- gaseous CHFClI, name: chlorofluoroiodomethane: ωB97X-D3(BJ) Cl–C–I angle 112 °, F–C–H angle 109 °, F–C–I angle 110 °, H–C–I angle 108 °